DFT results

Crystal	Symmetry	Functional	Surface energy [J/m2]
Os2ZrHf (100)	Fm-3m, cubic	DFT-r2SCAN	2.8